Crystal  System  Method  Remark  Result
low-density amorphous InGaZnO4 (5.24 g/cm³)  In atom (neighbours O at 2.06, 2.16, 2.18, 2.19, 2.24 and 2.28 Å; nearest metal Zn at 3.01 Å; 4.04 Å from the defect) at an O vacancy (charge +1; the missing O was bonded to 1 Ga and 2 Zn; nearest metals Ga at 1.5 Å, Zn at 1.8 Å, Zn at 2.1 Å, Zn at 3.4 Å and Ga at 3.6 Å)  r2SCAN  a learned potential made the glass; this form is never the stable one in HSE06  net s spin on the atom (in its PAW sphere) 0.003 electrons; net p spin on the atom (in its PAW sphere) 0.002 electrons; net d spin on the atom (in its PAW sphere) 0.001 electrons
amorphous Ga2O3  Ga atom (neighbours O at 1.81, 1.87 and 1.89 Å; H at 1.61 Å; nearest metal Ga at 3.16 Å; 1.61 Å from the defect) at an O vacancy holding one H (charge 0; as H on metal; the missing O was bonded to 3 Ga; nearest metals Ga at 1.8 Å, Ga at 1.9 Å, Ga at 2.1 Å, Ga at 3.1 Å and Ga at 3.3 Å)  r2SCAN  a learned potential made the glass; this form is never the stable one in HSE06  net s spin on the atom (in its PAW sphere) 0.042 electrons; net p spin on the atom (in its PAW sphere) 0.050 electrons; net d spin on the atom (in its PAW sphere) 0.007 electrons
gallium zinc oxide (amorphous, 5 Ga per 1 Zn)  H atom (neighbours Zn at 1.93 Å (which has 4 O), Ga at 2.16 Å (4 O); nearest O at 2.29 and 2.40 Å) with the most spin in its sphere at interstitial H (charge 0; as H on metal; nearest metals Zn at 1.9 Å, Ga at 2.2 Å, Ga at 2.8 Å, Ga at 2.9 Å and Ga at 3.0 Å)  LAK on r²SCAN geometries  a learned potential made the glass; this form is never the stable one in HSE06  net s spin on the atom (in its PAW sphere) 0.309 electrons
amorphous In-Ga-Zn-O (In:Ga:Zn = 1:3:2)  Zn atom (neighbours O at 1.93, 1.99, 2.06, 2.11 and 2.14 Å; nearest metal Ga at 2.81 Å; 4.71 Å from the defect) at an O vacancy (charge +1; the missing O was bonded to 2 Ga and 1 Zn; nearest metals Ga at 1.6 Å, Zn at 1.9 Å, Ga at 2.5 Å, Ga at 3.0 Å and In at 3.5 Å)  r2SCAN  a learned potential made the glass; it may ionize in a larger cell; this form is never the stable one in HSE06  net s spin on the atom (in its PAW sphere) 0.005 electrons; net p spin on the atom (in its PAW sphere) 0.002 electrons; net d spin on the atom (in its PAW sphere) 0.001 electrons
indium zinc oxide (amorphous, 1 In per 5 Zn)  O atom (neighbours Zn at 2.00 Å (which has 4 O), Zn at 2.01 Å (4 O), In at 2.14 Å (5 O), In at 2.21 Å (4 O); 2.61 Å from the defect) at an O vacancy (charge +1; the missing O was bonded to 2 In and 2 Zn; nearest metals In at 2.0 Å, Zn at 2.1 Å, In at 2.5 Å, Zn at 2.6 Å and Zn at 3.4 Å)  LAK on r²SCAN geometries  a learned potential made the glass; it may ionize in a larger cell; this form is never the stable one in HSE06  net s spin on the atom (in its PAW sphere) 0.007 electrons; net p spin on the atom (in its PAW sphere) 0.059 electrons
amorphous In-Ga-Zn oxide (In:Ga:Zn = 2:2:1)  Ga atom (neighbours O at 1.85, 1.86, 1.86 and 1.90 Å; nearest metal In at 2.82 Å; 2.33 Å from the defect) at interstitial H (charge 0; as H on metal; nearest metals In at 2.3 Å, Ga at 2.3 Å, In at 2.4 Å, Ga at 2.4 Å and Ga at 2.9 Å)  r2SCAN  a learned potential made the glass; this form is never the stable one in HSE06  net s spin on the atom (in its PAW sphere) -0.004 electrons; net p spin on the atom (in its PAW sphere) -0.005 electrons; net d spin on the atom (in its PAW sphere) 0.002 electrons
indium gallium oxide (amorphous, 1 In per 2 Ga)  Ga atom (neighbours O at 1.83, 1.89 and 1.95 Å; nearest metal Ga at 2.91 Å; 1.92 Å from the defect) with the most spin in its sphere at an O vacancy holding one H (charge 0; as H on metal; the missing O was bonded to 2 Ga; nearest metals Ga at 1.6 Å, Ga at 1.9 Å, Ga at 2.6 Å, In at 3.2 Å and Ga at 3.5 Å)  r2SCAN  a learned potential made the glass; it may ionize in a larger cell; this form is never the stable one in HSE06  net s spin on the atom (in its PAW sphere) 0.189 electrons; net p spin on the atom (in its PAW sphere) 0.138 electrons; net d spin on the atom (in its PAW sphere) 0.001 electrons
indium zinc oxide (amorphous, 1 In per 2 Zn)  O atom (neighbours Zn at 2.11 Å (which has 4 O), In at 2.17 Å (4 O), In at 2.31 Å (6 O), In at 2.35 Å (6 O), In at 2.54 Å (4 O); 2.87 Å from the defect) at an O vacancy (charge +1; the missing O was bonded to 4 In; nearest metals In at 1.9 Å, In at 2.0 Å, In at 2.5 Å, Zn at 2.9 Å and In at 3.0 Å)  LAK on r²SCAN geometries  a learned potential made the glass; it may ionize in a larger cell; this form is never the stable one in HSE06  net s spin on the atom (in its PAW sphere) 0.010 electrons; net p spin on the atom (in its PAW sphere) 0.100 electrons
amorphous In-Ga-Zn-O (In:Ga:Zn = 1:1:2)  In atom (neighbours O at 2.05, 2.07, 2.07 and 2.11 Å; nearest metal Zn at 2.94 Å; 3.15 Å from the defect) at interstitial H (charge 0; as H on metal; nearest metals Zn at 1.8 Å, Ga at 2.7 Å, Zn at 2.9 Å, In at 2.9 Å and In at 3.2 Å)  LAK on r²SCAN geometries  a learned potential made the glass; the structure isn't a minimum in HSE06; this form is never the stable one in HSE06  net s spin on the atom (in its PAW sphere) -0.001 electrons; net p spin on the atom (in its PAW sphere) -0.002 electrons; net d spin on the atom (in its PAW sphere) 0.000 electrons
amorphous Ga-Zn oxide (Ga:Zn = 1:5)  Zn atom (neighbours O at 1.95, 1.96 and 1.99 Å; nearest metal Zn at 2.86 Å; 1.92 Å from the defect) at an O vacancy (charge +1; the missing O was bonded to 1 Ga and 3 Zn; nearest metals Ga at 1.7 Å, Zn at 1.9 Å, Zn at 2.2 Å, Zn at 2.7 Å and Zn at 3.3 Å)  r2SCAN  a learned potential made the glass; the structure isn't a minimum in HSE06; this form is never the stable one in HSE06  net s spin on the atom (in its PAW sphere) 0.038 electrons; net p spin on the atom (in its PAW sphere) 0.044 electrons; net d spin on the atom (in its PAW sphere) 0.008 electrons
indium gallium oxide (amorphous, 1 In per 5 Ga)  Ga atom (neighbours O at 1.83 and 1.85 Å; H at 1.58 Å; nearest metal In at 3.11 Å; 1.58 Å from the defect) at an O vacancy holding one H (charge 0; as H on metal; the missing O was bonded to 3 Ga; nearest metals Ga at 1.8 Å, Ga at 2.1 Å, Ga at 2.3 Å, Ga at 3.2 Å and Ga at 3.3 Å)  HSE06 on r²SCAN geometries  a learned potential made the glass; it may ionize in a larger cell; this form is never the stable one in HSE06  net s spin on the atom (in its PAW sphere) 0.037 electrons; net p spin on the atom (in its PAW sphere) 0.071 electrons; net d spin on the atom (in its PAW sphere) 0.012 electrons
amorphous In-Ga-Zn-O (In:Ga:Zn = 2:3:1)  O atom (neighbours Ga at 1.86 Å (which has 4 O), Ga at 1.91 Å (3 O), In at 2.09 Å (6 O); 3.94 Å from the defect) at an O vacancy holding one H (charge 0; as H on metal; the missing O was bonded to 1 In, 1 Ga and 1 Zn; nearest metals In at 1.9 Å, Zn at 2.1 Å, Ga at 2.3 Å, In at 3.3 Å and In at 3.4 Å)  LAK on r²SCAN geometries  a learned potential made the glass; it may ionize in a larger cell; this form is never the stable one in HSE06  net s spin on the atom (in its PAW sphere) 0.006 electrons; net p spin on the atom (in its PAW sphere) 0.045 electrons
gallium zinc oxide (amorphous, 2 Ga per 1 Zn)  Ga atom (neighbours O at 1.79, 1.83, 1.84 and 1.91 Å; nearest metal Ga at 2.68 Å; 4.39 Å from the defect) at an O vacancy (charge +1; the missing O was bonded to 3 Ga; nearest metals Ga at 1.7 Å, Ga at 2.4 Å, Zn at 3.3 Å, Zn at 3.4 Å and Ga at 3.5 Å)  HSE06 on r²SCAN geometries  a learned potential made the glass; this form is never the stable one in HSE06  net s spin on the atom (in its PAW sphere) 0.004 electrons; net p spin on the atom (in its PAW sphere) 0.004 electrons; net d spin on the atom (in its PAW sphere) 0.000 electrons
amorphous In-Ga-Zn-O (In:Ga:Zn = 1:3:6)  Ga atom (neighbours O at 1.81, 1.81, 1.87 and 1.99 Å; nearest metal Zn at 2.87 Å; 5.68 Å from the defect) at an O vacancy holding one H (charge 0; as H on metal; the missing O was bonded to 1 Ga and 3 Zn; nearest metals Ga at 1.8 Å, Zn at 1.9 Å, Zn at 2.2 Å, Zn at 2.7 Å and Zn at 3.3 Å)  r2SCAN  a learned potential made the glass; this form is never the stable one in HSE06  net s spin on the atom (in its PAW sphere) 0.005 electrons; net p spin on the atom (in its PAW sphere) 0.019 electrons; net d spin on the atom (in its PAW sphere) 0.017 electrons
amorphous In-Ga-Zn-O (In:Ga:Zn = 1:4:1)  Ga atom (neighbours O at 1.85, 1.87, 1.89, 2.00 and 2.17 Å; nearest metal Ga at 2.92 Å; 4.64 Å from the defect) at an O vacancy (charge +1; the missing O was bonded to 1 In, 2 Ga and 1 Zn; nearest metals Ga at 1.8 Å, In at 2.3 Å, Zn at 2.7 Å, Ga at 2.8 Å and Zn at 3.2 Å)  LAK on r²SCAN geometries  a learned potential made the glass; this form is never the stable one in HSE06  net s spin on the atom (in its PAW sphere) 0.007 electrons; net p spin on the atom (in its PAW sphere) 0.005 electrons; net d spin on the atom (in its PAW sphere) 0.001 electrons
amorphous In-Ga-Zn-O (In:Ga:Zn = 1:2:1)  O atom (neighbours Ga at 1.85 Å (which has 3 O), Ga at 1.85 Å (4 O), Zn at 2.00 Å (4 O); 2.86 Å from the defect) at an O vacancy (charge +1; the missing O was bonded to 1 In, 2 Ga and 1 Zn; nearest metals Ga at 1.8 Å, Zn at 2.3 Å, Ga at 2.4 Å, In at 2.5 Å and Ga at 3.6 Å)  r2SCAN  a learned potential made the glass; this form is never the stable one in HSE06  net s spin on the atom (in its PAW sphere) 0.005 electrons; net p spin on the atom (in its PAW sphere) 0.063 electrons
indium zinc oxide (amorphous, 2 In per 1 Zn)  In atom (neighbours O at 2.15, 2.16, 2.18, 2.19 and 2.24 Å; nearest metal Zn at 3.00 Å; 3.81 Å from the defect) at an O vacancy (charge +1; the missing O was bonded to 3 In and 1 Zn; nearest metals In at 1.8 Å, In at 2.2 Å, Zn at 2.2 Å, In at 2.8 Å and In at 3.6 Å)  HSE06 on r²SCAN geometries  a learned potential made the glass; it may ionize in a larger cell; this form is never the stable one in HSE06  net s spin on the atom (in its PAW sphere) 0.003 electrons; net p spin on the atom (in its PAW sphere) 0.000 electrons; net d spin on the atom (in its PAW sphere) 0.000 electrons
amorphous In-Zn oxide (In:Zn = 1:3)  In atom (neighbours O at 2.09, 2.12, 2.14, 2.19 and 2.23 Å; nearest metal Zn at 2.98 Å; 2.37 Å from the defect) at an O vacancy holding one H (charge 0; as H on metal; the missing O was bonded to 2 In and 2 Zn; nearest metals Zn at 2.0 Å, In at 2.1 Å, In at 2.4 Å, Zn at 3.0 Å and Zn at 3.1 Å)  r2SCAN  a learned potential made the glass; this form is never the stable one in HSE06  net s spin on the atom (in its PAW sphere) -0.001 electrons; net p spin on the atom (in its PAW sphere) -0.001 electrons; net d spin on the atom (in its PAW sphere) 0.000 electrons
indium zinc oxide (amorphous, 5 In per 1 Zn)  Zn atom (neighbours O at 1.94, 2.03 and 2.07 Å; H at 1.72 and 1.77 Å; nearest metal Zn at 2.82 Å; 1.72 Å from the defect) at an O vacancy holding two H (charge +1; as two H on metals; the missing O was bonded to 4 In and 1 Zn; nearest metals Zn at 1.9 Å, In at 2.4 Å, In at 2.6 Å, In at 2.8 Å and In at 2.8 Å)  r2SCAN  a learned potential made the glass; the structure isn't a minimum in HSE06; this form is never the stable one in HSE06  net s spin on the atom (in its PAW sphere) -0.013 electrons; net p spin on the atom (in its PAW sphere) -0.006 electrons; net d spin on the atom (in its PAW sphere) 0.070 electrons
amorphous In-Ga oxide (In:Ga = 1:1)  In atom (neighbours O at 2.07, 2.12, 2.15, 2.20 and 2.34 Å; nearest metal Ga at 2.93 Å; 2.23 Å from the defect) at an O vacancy (charge +1; the missing O was bonded to 3 In and 1 Ga; nearest metals In at 2.1 Å, In at 2.2 Å, In at 2.5 Å, Ga at 3.2 Å and Ga at 3.2 Å)  r2SCAN  a learned potential made the glass; this form is never the stable one in HSE06  net s spin on the atom (in its PAW sphere) 0.027 electrons; net p spin on the atom (in its PAW sphere) 0.021 electrons; net d spin on the atom (in its PAW sphere) 0.007 electrons
amorphous In-Ga-Zn-O (In:Ga:Zn = 2:1:3)  Zn atom (neighbours O at 1.93, 1.93, 1.98 and 2.01 Å; nearest metal Zn at 2.84 Å; 4.86 Å from the defect) at an O vacancy (charge +1; the missing O was bonded to 1 In and 2 Zn; nearest metals In at 1.4 Å, Zn at 2.5 Å, Zn at 2.8 Å, In at 3.0 Å and Zn at 3.2 Å)  LAK on r²SCAN geometries  a learned potential made the glass; this form is never the stable one in HSE06  net s spin on the atom (in its PAW sphere) 0.004 electrons; net p spin on the atom (in its PAW sphere) 0.005 electrons; net d spin on the atom (in its PAW sphere) 0.004 electrons
amorphous In-Ga-Zn oxide (In:Ga:Zn = 5:1:6)  O atom (neighbours Zn at 2.11 Å (which has 4 O), In at 2.14 Å (5 O), In at 2.15 Å (4 O), In at 2.17 Å (6 O); 2.61 Å from the defect) at an O vacancy (charge +1; the missing O was bonded to 1 In and 3 Zn; nearest metals Zn at 1.8 Å, In at 2.0 Å, Zn at 2.5 Å, Zn at 2.8 Å and Zn at 3.7 Å)  LAK on r²SCAN geometries  a learned potential made the glass; it may ionize in a larger cell; this form is never the stable one in HSE06  net s spin on the atom (in its PAW sphere) 0.008 electrons; net p spin on the atom (in its PAW sphere) 0.070 electrons
amorphous In-Ga-Zn-O (In:Ga:Zn = 1:1:4)  H atom (neighbours Zn at 1.72 Å (which has 3 O), Zn at 1.76 Å (4 O); nearest O at 2.41 and 2.44 Å) at interstitial H (charge 0; as H on metal; nearest metals Zn at 1.7 Å, Zn at 1.8 Å, Ga at 3.1 Å, Ga at 3.2 Å and Zn at 3.7 Å)  LAK on r²SCAN geometries  a learned potential made the glass; the structure isn't a minimum in HSE06; this form is never the stable one in HSE06  net s spin on the atom (in its PAW sphere) 0.161 electrons
amorphous In-Ga-Zn-O (In:Ga:Zn = 2:1:2)  O atom (neighbours Zn at 1.97 Å (which has 4 O), Ga at 2.02 Å (5 O), In at 2.13 Å (5 O), In at 2.17 Å (4 O); 3.69 Å from the defect) at an O vacancy (charge +1; the missing O was bonded to 2 In and 2 Zn; nearest metals In at 2.3 Å, In at 2.3 Å, Zn at 2.7 Å, Zn at 3.1 Å and In at 3.7 Å)  HSE06 on r²SCAN geometries  a learned potential made the glass; it may ionize in a larger cell; this form is never the stable one in HSE06  net s spin on the atom (in its PAW sphere) 0.006 electrons; net p spin on the atom (in its PAW sphere) 0.029 electrons
indium zinc oxide (amorphous, 1 In per 1 Zn)  Zn atom (neighbours O at 1.88, 1.90, 1.94 and 2.22 Å; H at 1.85 Å; nearest metal Zn at 2.88 Å; 1.85 Å from the defect) at interstitial H (charge 0; as H on metal; nearest metals Zn at 1.8 Å, Zn at 1.8 Å, In at 3.6 Å, In at 3.6 Å and Zn at 3.6 Å)  HSE06 on r²SCAN geometries  a learned potential made the glass; this form is never the stable one in HSE06  net s spin on the atom (in its PAW sphere) -0.010 electrons; net p spin on the atom (in its PAW sphere) 0.003 electrons; net d spin on the atom (in its PAW sphere) 0.052 electrons
amorphous In-Ga-Zn-O (In:Ga:Zn = 3:1:1)  Ga atom (neighbours O at 1.86, 1.93, 1.96 and 2.04 Å; nearest metal Zn at 2.90 Å; 1.7 Å from the defect) at an O vacancy (charge +1; the missing O was bonded to 3 In and 1 Ga; nearest metals Ga at 1.7 Å, In at 2.2 Å, In at 2.5 Å, In at 2.9 Å and In at 3.4 Å)  LAK on r²SCAN geometries  a learned potential made the glass; this form is never the stable one in HSE06  net s spin on the atom (in its PAW sphere) 0.040 electrons; net p spin on the atom (in its PAW sphere) 0.053 electrons; net d spin on the atom (in its PAW sphere) 0.010 electrons
amorphous In-Ga-Zn-O (In:Ga:Zn = 3:1:2)  In atom (neighbours O at 2.12, 2.14, 2.14, 2.14, 2.33 and 2.41 Å; nearest metal In at 3.20 Å; 3.32 Å from the defect) at interstitial H (charge 0; as H on metal; nearest metals Zn at 1.9 Å, In at 2.1 Å, In at 2.4 Å, Zn at 2.8 Å and In at 3.3 Å)  r2SCAN  a learned potential made the glass; the structure isn't a minimum in HSE06; this form is never the stable one in HSE06  net s spin on the atom (in its PAW sphere) -0.002 electrons; net p spin on the atom (in its PAW sphere) -0.001 electrons; net d spin on the atom (in its PAW sphere) 0.001 electrons
gallium zinc oxide (amorphous, 1 Ga per 1 Zn)  O atom (neighbours Zn at 1.92 Å (which has 4 O), Zn at 1.93 Å (5 O), Zn at 1.99 Å (4 O), Zn at 2.07 Å (4 O); 2.49 Å from the defect) at interstitial H (charge 0; as H on metal; nearest metals Zn at 1.7 Å, Zn at 2.4 Å, Ga at 2.6 Å, Zn at 2.9 Å and Ga at 3.0 Å)  HSE06 on r²SCAN geometries  a learned potential made the glass; this form is never the stable one in HSE06  net s spin on the atom (in its PAW sphere) 0.006 electrons; net p spin on the atom (in its PAW sphere) 0.108 electrons
gallium zinc oxide (amorphous, 1 Ga per 2 Zn)  Ga atom (neighbours O at 1.79, 1.83 and 1.88 Å; nearest metal Zn at 3.03 Å; 1.58 Å from the defect) with the most spin in its sphere at an O vacancy (charge +1; the missing O was bonded to 1 Ga and 3 Zn; nearest metals Ga at 1.6 Å, Zn at 2.0 Å, Zn at 2.2 Å, Zn at 2.3 Å and Zn at 3.2 Å)  r2SCAN  a learned potential made the glass; this form is never the stable one in HSE06  net s spin on the atom (in its PAW sphere) 0.087 electrons; net p spin on the atom (in its PAW sphere) 0.110 electrons; net d spin on the atom (in its PAW sphere) 0.008 electrons
amorphous In2O3  In atom (neighbours O at 2.11, 2.12, 2.12, 2.14 and 2.33 Å; nearest metal In at 3.19 Å; 3.94 Å from the defect) at an O vacancy holding one H (charge 0; as H on metal; the missing O was bonded to 3 In; nearest metals In at 2.1 Å, In at 2.5 Å, In at 2.5 Å, In at 3.3 Å and In at 3.6 Å)  HSE06 on r²SCAN geometries  a learned potential made the glass; it may ionize in a larger cell; this form is never the stable one in HSE06  net s spin on the atom (in its PAW sphere) 0.003 electrons; net p spin on the atom (in its PAW sphere) 0.003 electrons; net d spin on the atom (in its PAW sphere) 0.005 electrons
amorphous In-Ga-Zn oxide (In:Ga:Zn = 5:1:3)  O atom (neighbours In at 2.12 Å (which has 5 O), In at 2.13 Å (5 O), In at 2.17 Å (5 O); 2.41 Å from the defect) at an O vacancy (charge +1; the missing O was bonded to 3 In and 1 Zn; nearest metals Zn at 1.9 Å, In at 2.1 Å, In at 2.2 Å, In at 2.8 Å and Zn at 3.0 Å)  LAK on r²SCAN geometries  a learned potential made the glass; it may ionize in a larger cell; this form is never the stable one in HSE06  net s spin on the atom (in its PAW sphere) 0.007 electrons; net p spin on the atom (in its PAW sphere) 0.037 electrons